* D022 VPd3 (I4/mmm), -2% biaxial strain in the (001) plane: AM05+SOC magnetic moment 0.10 μB per atom
* TaV5W2 (I4/mmm): PET-MAD-S 1.6 (machine-learned potential) elastic constant C44 43.74 GPa, Poisson's ratio (Hill average) 0.369, longitudinal speed of sound in a polycrystal 4.644 km/s, transverse speed of sound in a polycrystal 2.118 km/s, elastic Debye temperature 290.1 K
* CoIr3Sb4S4 (R3): DFT-r2SCAN lowest optical phonon at the zone centre (negative if imaginary) 107.2 cm⁻¹
* MgCu2In2S5 (Cm), biaxial ε_∥ = +1.5%, (010) plane: DFT-r2SCAN lattice constant a 20.80 Å, lattice constant b 3.910 Å, lattice constant c 5.593 Å, density 4.102 g/cm³, mean distance to the nearest neighbour 2.369 Å, shortest distance from In to its first shell of neighbours 2.464 Å